DFT results

Compound	Space group	Case	Functional	Remark	Result
H_i in a-InGaZnO4	-	in charge state -1, bonded as H–O(Zn)(In)2 with O–Zn 2.04 Å and O–In 2.29, 2.45 Å, next O 1.78 Å from H	r2SCAN	a learned potential made the glass; this method's wavenumbers just missed their lab check	harmonic O-H stretch wavenumber 3322 cm-1; O-H bond length 0.986 Å; Bader charge of H 0.61 e
bare Cu(111)	-	ordered monolayer of the sulfonic acid C10H5F17O3S (R-SO3H → RSO3* + ½ H2, R = 1H,1H,2H,2H-perfluorodecyl), 3.04 molecules per nm², 1 per cell	optB88-vdW on rev-vdW-DF2 geometries	not checked against measurements; noisy by about 0.05 eV	work function of the uncoated surface 5.06 eV
K2Mg5Sn3	I4/mmm	r2SCAN-relaxed structure	r2SCAN + SOC	-	ballistic conductance per area (across the (001) plane) 0.0167 ×10¹⁵ S/m²; ballistic conductance per area (across the (100) plane) 0.0825 ×10¹⁵ S/m²; ballistic conductance per area (across the (110) plane) 0.0855 ×10¹⁵ S/m²; ballistic conductance per area (across the (101) plane) 0.0809 ×10¹⁵ S/m²; ballistic conductance per area (across the (111) plane) 0.0846 ×10¹⁵ S/m²
SiH2I2 adsorbed on Ge(100)-(2×1), with one Cl on each dimer atom	-	coverage 0.78 per nm², reacted: split into SiH2ClI (with Cl from the surface, unbound) and I (on Ge), 1 I-Si bond opened	RPBE-D3//r2SCAN+rVV10	not checked against measurements; other products may be lower	reactive adsorption energy from the gas (negative if exothermic) -0.69 eV
(111) superlattice composed of the perovskites SrTiO3 and SrHfO3	-	2 and 2 cation planes in turn, stress-free, space group Pc, pseudocubic axes a ≤ b ≤ c	r2SCAN+rVV10	not checked against measurements; omits the quantum motion that keeps real SrTiO3 non-polar	mean polar displacement of Ti along a 0.017 Å; mean polar displacement of Ti along b 0.006 Å; mean polar displacement of Ti along c 0.006 Å; ionic polarization from formal charges 0.5 μC/cm²
clean InP(001)-(2×4) with surface heterodimers	-	reaction Zn(CH3)2(g) → ZnCH3* + CH3* (dissociative adsorption; ZnCH3 goes to the P atom and CH3 to the In atom) at the two atoms of one dimer (bare In and bare P), 2.77 nm² surface cell	rev-vdW-DF2//r2SCAN+rVV10	not checked against measurements	adsorption energy before reaction (negative if bound) -0.41 eV; reaction energy (from the separated reactants to the product) -0.97 eV
bare TiN(100)	-	reaction Mo(PhEt)2 → Mo(PhEt)* + PhEt* (Mo(PhEt)2 = bis(ethylbenzene)molybdenum) at a full inhibitor layer of butylphosphonic acid (bound by BuPO3H2 → PC4H10O3* + ½ H2; 5.6 per nm²), less one molecule per cell,, 1.78 nm² cell	rev-vdW-DF2//r2SCAN+rVV10	not checked against measurements; a structure isn't fully relaxed; a surface atom is drawn up, over an unknown barrier; its electronic state is in doubt; the top may be a constrained point on the way into the layer	transition-state energy (relative to the separated reactants) 8.10 eV; shift of the transition-state energy by the inhibitor (inhibited less uninhibited surface, each at its best site) 7.90 eV
La2PI2	P-3m1	-	r2SCAN	without dispersion, so weakly bound layers or chains may lie too far apart	lattice constant a 4.352 Å; lattice constant c 11.212 Å
Cl adatoms on the mixed Ru–Si-terminated (110) surface of CsCl-type RuSi	-	surface cell area 0.97 nm²	r2SCAN+rVV10//rev-vdW-DF2	not checked against measurements	mean formation energy per adsorbate (8.2 per nm², against Cl2(g)) -1.70 eV; mean formation energy per adsorbate (9.3 per nm², against Cl2(g)) -1.62 eV; mean formation energy per adsorbate (10.3 per nm², against Cl2(g)) -1.48 eV; mean formation energy per adsorbate (12.3 per nm², against Cl2(g)) -1.19 eV
H_i defect in amorphous In-Ga-Zn oxide, cation ratio In:Ga:Zn = 5:1:3	-	mean over samples	HISS	a learned potential made the glass; not checked against measurements; some of its traps are shallow in r2SCAN, and may ionise in a larger cell	transition level below conduction band (+1/-1, between each charge's most stable site) -0.64 eV
tetragonal perovskite barium titanium oxide	-	Co_Ti	r2SCAN with HSE06 band edges	the perfect host is probably unstable at 0 K; less sure for a partly filled d or f shell; a charge may not be stable; the host's gap is unsure; this method missed its lab check	transition level above valence band (+1/0) 0.96 eV; transition level below conduction band (+1/0) 2.34 eV; transition level above valence band (0/-1) 1.01 eV; transition level below conduction band (0/-1) 2.30 eV; transition level above valence band (-2/-3) 3.06 eV; transition level below conduction band (-2/-3) 0.25 eV
TaCl5(ads) on dehydrated amorphous SiO2, 1.4 free OH per 100 Å², strained Si exposed	-	coverage 0.69 per nm², reacted: its Ta on 1 O, 1 of its Cl on 1 Si, inserted into a surface bond, and in the surface 1 Si-O bond opened	RPBE-D3//r2SCAN+rVV10	the same calculation in r2SCAN+rVV10 missed its lab check; one small patch, and a learned potential made the glass; the surface is metastable, as it has a lower form; other products may be lower	reactive adsorption energy from the gas (negative if exothermic) -1.76 eV
an O vacancy near the interface of Si2N2O on Si(001)	-	2.8 Å into the amorphous Si2N2O from interface 2, at a site bonded to 2 Si	TASK	one site in one model; one charge is only metastable; the same calculation in HSE06 missed its lab check	transition level above valence band of Si (+2/0) -0.02 eV; transition level above valence band of Si (+1/0) -0.57 eV
MoCl5_ads on molybdenum (111)	-	-	optB88-vdW//rev-vdW-DF2	the same calculation in rev-vdW-DF2 missed its lab check; some starts fell apart, so it may be short-lived	adsorption energy (negative if bound) -6.86 eV; formation energy (against Mo(s), HCl(g) and H2(g)) -7.88 eV
electron-attachment-induced fragmentation of vapor-phase HfCl3(NSi2H6) into HfCl2(NSi2H6)⁻ and neutral Cl	-	-	B2GP-PLYP-D3(BJ)//ωB97X-D3(BJ)	not checked against measurements	thermochemical threshold energy at 0 K 3.99 eV
reaction 1/2 CoSi(s) + SiH2Cl2(g) → 1/2 CoSi2(s) + 1/2 SiCl4(g) + H2(g)	-	-	r2SCAN+rVV10//rev-vdW-DF2	not checked against measurements	electronic reaction energy -0.21 eV; reaction free energy with each gas at 1 bar (200 °C) -0.40 eV; reaction free energy with each gas at 1 bar (300 °C) -0.43 eV; reaction free energy with each gas at 1 bar (400 °C) -0.46 eV
LuNi2Si2	I4/mmm	(111) top surface, current in that plane and perpendicular to [1-10], single crystal with fully diffuse surfaces	r2SCAN + a Boltzmann size-effect model	not checked against measurements; its bulk resistivity comes from a calculation that missed its lab check	thin-film resistivity at 295 K (5 nm thick) 18.9 μΩ cm; thin-film resistivity at 295 K (10 nm thick) 15.5 μΩ cm; thin-film resistivity at 295 K (20 nm thick) 13.7 μΩ cm
monoclinic hafnium dioxide	-	H_i–H_i, spin-polarized, total moment 1 μB at charge state -1 and 0 μB at charge state -2, not the lowest-energy structure but a metastable one at charge state -2	r2SCAN	one charge is never the lowest (negative U); the pair isn't bound at some charges; one vibration describes it poorly; such values missed their lab check	Huang Rhys factor (charge -1, from the geometry of charge -2) 21; effective phonon energy (charge -1, along the -1/-2 configuration coordinate) 117 meV; Huang Rhys factor (charge -2, from the geometry of charge -1) 46; effective phonon energy (charge -2, along the -1/-2 configuration coordinate) 39 meV
tantalum monocarbide (TaC)	Fm-3m	Mn_Ta	PBEsol on r2SCAN geometries	-	magnetic moment of Mn 2.41 μB
gas-phase reaction RhCp(cod) → RhCp + cod	-	cod: 1,5-cyclooctadiene	PBE0-D3(BJ)	not checked against measurements	bond dissociation enthalpy at 298 K 353.8 kJ/mol; reaction entropy at 298 K and 1 bar 203 J/(mol K)
pair of neutral Al and Hg atoms in vacuum	-	energy: CM frame, scattering: classical, potential: repulsive part, state: lowest found	scalar-relativistic LDA	not checked against measurements	momentum-transfer cross section (at 100 eV) 4.06 Å²; momentum-transfer cross section (at 300 eV) 2.50 Å²; momentum-transfer cross section (at 1000 eV) 1.29 Å²; momentum-transfer cross section (at 3000 eV) 0.650 Å²
H⁺ + Ta + 2e⁻ channel in the electron ionization of gas-phase TaH	-	-	CCSD(T)//ωB97X-D3(BJ)	not checked against measurements; a ground state's spin is unsure; an atom's spin-orbit lowering may be too small	thermochemical threshold energy at 0 K 15.96 eV
pair of neutral H and F atoms in vacuum	-	lowest-energy state found, zero impact parameter, as a function of c.m. collision energy	scalar-relativistic PBE0	not checked against measurements	distance of closest approach (at 1000 eV) 0.0823 Å
CaHfO3 (perovskite)	-	biaxially strained (001) film, ε = +2%, space group P21/m	r2SCAN+rVV10	not checked against measurements	share of O in the valence band edge 0.94; share of Hf in the valence band edge 0.05; share of Hf in the conduction band edge 0.83; share of Ca in the conduction band edge 0.10; share of O in the conduction band edge 0.07
In atom inserted into amorphous Si3N4	-	q = +1, cell-to-cell mean	HSE06 on r2SCAN geometries	not checked against measurements; a learned potential made the glass; the guest binds to a flaw of the glass in some cells; a lower path may be missing	barrier to migrate 10 Å from its lowest site 5.38 eV
gas-phase dissociative ionization e⁻ + Zr(NH2)(NMe2) → Zr(NMe2)⁺ (rearranged) + NH2 + 2 e⁻	-	-	CCSD(T)//ωB97X-D3(BJ)	not checked against measurements; a ground state's spin is unsure	thermochemical threshold energy at 0 K 10.08 eV
1,3-cyclohexadiene molecule adsorbed on the (0001) surface of ruthenium	-	chd: 1,3-cyclohexadiene	rev-vdW-DF2	this method missed its lab check	adsorption energy (negative if bound) -2.48 eV; formation energy (against CH4(g) and H2(g)) 4.07 eV
surface step HCl* + O* → OH* + Cl* over Si-terminated Mo5Si3(110)	-	-	harmonic transition-state theory on rev-vdW-DF2	this method missed its lab check on barriers	log10 of the forward rate constant in s⁻¹ (200 °C, per site at unit coverages) 11.0; log10 of the forward rate constant in s⁻¹ (300 °C, per site at unit coverages) 11.1; log10 of the forward rate constant in s⁻¹ (400 °C, per site at unit coverages) 11.2; log10 of the backward rate constant in s⁻¹ (300 °C, per site at unit coverages) 3.2
oxygen-deficient antipolar Pbca Hf0.5Zr0.5O2 with cation fractions of 6.25% Gd and 3.12% Ti compensated by vacancies at 1.56% of the oxygen positions	-	zero pressure, one Zr15Hf14Gd2TiO63 SQS	HSE06 on r2SCAN+rVV10 geometries	not checked against measurements; 4f levels left out	highest filled level relative to the polar Pca21 phase's (aligned at the anions) -0.14 eV; lowest empty level relative to the polar Pca21 phase's (aligned at the anions) 0.36 eV
amorphous Si3N4 slab terminated by NH2 (4.3 nm⁻²) and NH (4.3 nm⁻²)	-	surface N atom (bonded to 3 Si; 3.6 Å below the adsorbate-free surface's top heavy atom) beside intact adsorbed BuNH2, at a coverage of 0.86/nm²	r2SCAN ΔSCF on r2SCAN+rVV10 geometries	its lab check passed, but had no case like this; one small patch, and a learned potential made the glass; the surface is metastable, as it has a lower form; a bond of the surface opens	core-level N 1s binding energy (from the vacuum level of the adsorbate-free surface, calibrated to one measured line) 401.23 eV; core-level N 1s binding-energy shift (relative to the substrate's own line) 0.21 eV; initial-state part of the N 1s shift (relative to the substrate's own line) 0.41 eV; final-state (screening) part of the N 1s shift (relative to the substrate's own line) -0.20 eV
ruthenium monoaluminide (RuAl)	Pm-3m	ledge along [1-10] on the (110)-oriented surface, vicinal (4 4 -1), terrace width = 11.9 Å, step height = 1 layer, unreconstructed, minimum-energy edge termination (PBEsol, midpoint μ), CN_min = 7 (Al), Al excess vs bulk + terraces = 0.5 atoms/period	LDA on rescaled PBEsol geometries	the same calculation in r2SCAN+rVV10 missed its lab check; not converged with the slab's thickness or the k-mesh	step formation energy per period (chemical potentials midway between the pure elements' limits) 119 meV; step formation energy per length (chemical potentials midway between the pure elements' limits) 28.3 meV/Å; step formation energy per period (Ru-rich, at pure Ru's chemical potential) 433 meV; step formation energy per period (Al-rich, at pure Al's chemical potential) -195 meV
elemental silicon-I	-	Te_Si, under the most favourable growth conditions for the dopant, Δμ_Te = -0.21 eV and Δμ_Si = 0 eV relative to the elemental phases	r2SCAN with HSE06 band edges	not checked against measurements	formation energy with Fermi level at valence band top (charge +2) 0.84 eV; formation energy with Fermi level at valence band top (charge +1) 1.48 eV; formation energy with Fermi level at valence band top (charge 0) 2.42 eV; formation energy with Fermi level in mid gap 1.98 eV